compound & system & method & remark & result \\
\hline
amorphous oxide of In and Zn in the atomic ratio 1:3 & Zn atom (neighbours O at 1.93, 1.98 and 2.00 Å; H at 1.69 Å; nearest metal Zn at 2.83 Å; 1.69 Å from the defect) at an O vacancy holding one H (charge +1; as H on metal; the missing O was bonded to 1 In and 3 Zn; nearest metals Zn at 1.9 Å, Zn at 2.0 Å, In at 2.3 Å, Zn at 2.4 Å and Zn at 3.1 Å) & r2SCAN ΔSCF & not checked against measurements; a learned potential made the glass; without the cell's charged background, about 0.2 eV higher per unit of positive charge & core-level Zn 2p binding-energy shift (relative to its element's mean in the defect-free film) 0.60 eV \\
amorphous oxide with a metal composition of In:Ga:Zn = 1:1:2 & Zn atom (with a share of the trapped electrons; neighbours O at 2.01, 2.15 and 2.22 Å; nearest metal Ga at 2.45 Å; 1.81 Å from the defect) at an O vacancy (charge 0; the missing O was bonded to 1 In, 1 Ga and 2 Zn; nearest metals Zn at 1.8 Å, Ga at 2.1 Å, In at 2.5 Å, Zn at 2.6 Å and Zn at 2.9 Å) & LAK ΔSCF on r2SCAN geometries & not checked against measurements; a learned potential made the glass & core-level Zn 2p binding-energy shift (relative to its element's mean in the defect-free film) 0.30 eV \\
low-density amorphous InGaZnO$_{4}$ (5.53 g/cm³) & Zn atom (with a share of the trapped electrons; neighbours O at 1.97, 2.17 and 2.19 Å; nearest metal Zn at 2.43 Å; 3.58 Å from the defect) at interstitial H (charge -1; as a hydroxyl; nearest metals Zn at 2.6 Å, In at 2.8 Å, Ga at 2.9 Å, Ga at 2.9 Å and In at 3.1 Å) & HSE06 ΔSCF on r2SCAN geometries & not checked against measurements; a learned potential made the glass; it may ionize in a larger cell; metals trap two of the electrons, and in HSE06 such forms are almost never as stable as charge +1; without the cell's charged background, about 0.2 eV higher per unit of positive charge & core-level Zn 2p binding-energy shift (relative to its element's mean in the defect-free film) -0.72 eV \\
amorphous oxide of In and Zn in the atomic ratio 1:1 & Zn atom (neighbours O at 1.82, 1.85 and 1.91 Å; nearest metal Zn at 2.94 Å; 3.29 Å from the defect) at an O vacancy (charge +2; the missing O was bonded to 3 In and 1 Zn; nearest metals Zn at 2.1 Å, In at 2.4 Å, In at 2.6 Å, In at 2.7 Å and Zn at 2.8 Å) & r2SCAN ΔSCF & not checked against measurements; a learned potential made the glass; without the cell's charged background, about 0.2 eV higher per unit of positive charge & core-level Zn 2p binding-energy shift (relative to its element's mean in the defect-free film) 0.44 eV \\
a-SiO$_{2}$/a-InGaZnO$_{4}$ stack & Zn atom (bonded to 5 O at 1.96 to 2.18 Å; 3.8 Å into the amorphous InGaZnO4 from the interface) in a stack & HSE06 ΔSCF & atoms' shifts narrowly missed their lab check; one small model of the interface & core-level Zn 2p binding-energy shift (relative to the mean line inside the amorphous InGaZnO4) -0.23 eV \\
amorphous oxide with a metal composition of In:Ga:Zn = 1:3:2 & Zn atom (neighbours O at 1.91, 1.92 and 2.02 Å; H at 1.87 Å; nearest metal Ga at 2.96 Å; 1.87 Å from the defect) at interstitial H (charge -1; as H on metal; nearest metals Zn at 1.9 Å, In at 1.9 Å, Ga at 2.6 Å, In at 2.8 Å and Zn at 2.8 Å) & r2SCAN ΔSCF & not checked against measurements; a learned potential made the glass; usually not the lowest form at this charge; includes a lasting rearrangement of the glass; without the cell's charged background, about 0.2 eV higher per unit of positive charge & core-level Zn 2p binding-energy shift (relative to its element's mean in the defect-free film) 0.08 eV \\
amorphous oxide with a metal composition of In:Ga:Zn = 2:1:1 & Zn atom (neighbours O at 1.89, 1.94, 1.97 and 2.32 Å; nearest metal Zn at 3.21 Å; 1.89 Å from the defect) at an O vacancy (charge +2; the missing O was bonded to 1 In, 1 Ga and 2 Zn; nearest metals Zn at 1.9 Å, In at 2.4 Å, Zn at 2.8 Å, Ga at 2.8 Å and Ga at 3.6 Å) & HSE06 ΔSCF on r2SCAN geometries & not checked against measurements; a learned potential made the glass; includes a lasting rearrangement of the glass; without the cell's charged background, about 0.2 eV higher per unit of positive charge & core-level Zn 2p binding-energy shift (relative to its element's mean in the defect-free film) 0.39 eV \\
amorphous oxide with a metal composition of In:Ga:Zn = 5:1:6 & Zn atom (with a share of the trapped electrons; neighbours O at 1.93, 2.08 and 2.13 Å; nearest metal Zn at 2.46 Å; 1.64 Å from the defect) at an O vacancy holding one H (charge -1; as H on metal; the missing O was bonded to 1 In and 3 Zn; nearest metals Zn at 1.6 Å, Zn at 1.8 Å, In at 2.0 Å, Zn at 2.2 Å and Zn at 3.1 Å) & r2SCAN ΔSCF & not checked against measurements; a learned potential made the glass; it may ionize in a larger cell; metals trap two of the electrons, and in HSE06 such forms are almost never as stable as charge +1; without the cell's charged background, about 0.2 eV higher per unit of positive charge & core-level Zn 2p binding-energy shift (relative to its element's mean in the defect-free film) -0.22 eV \\
amorphous oxide with a metal composition of In:Ga:Zn = 3:1:2 & Zn atom (neighbours O at 1.99, 2.06, 2.09 and 2.44 Å; H at 1.71 Å; nearest metal Zn at 2.85 Å; 1.71 Å from the defect) at interstitial H (charge -1; as H on metal; nearest metals Zn at 1.7 Å, In at 1.9 Å, In at 2.8 Å, Zn at 3.0 Å and Zn at 3.2 Å) & LAK ΔSCF on r2SCAN geometries & not checked against measurements; a learned potential made the glass; usually not the lowest form at this charge; includes a lasting rearrangement of the glass; without the cell's charged background, about 0.2 eV higher per unit of positive charge & core-level Zn 2p binding-energy shift (relative to its element's mean in the defect-free film) 0.54 eV \\
amorphous In-Zn oxide (In:Zn = 2:1) & Zn atom (neighbours O at 1.91, 1.91 and 1.93 Å; H at 1.66 Å; nearest metal In at 2.87 Å; 1.66 Å from the defect) at interstitial H (charge -1; as H on metal; nearest metals Zn at 1.7 Å, In at 2.0 Å, Zn at 2.7 Å, In at 2.8 Å and In at 3.2 Å) & LAK ΔSCF on r2SCAN geometries & not checked against measurements; a learned potential made the glass; usually not the lowest form at this charge; without the cell's charged background, about 0.2 eV higher per unit of positive charge & core-level Zn 2p binding-energy shift (relative to its element's mean in the defect-free film) -0.35 eV \\